DFT results

Task: estimate the rev-vdW-DF2 result for ScLuO3 (space group #160) (+3% uniaxial strain along [0001]).
Answer: energy relative to the unstrained cell 6.672 meV/atom and uniaxial stress, positive in tension 5.321 GPa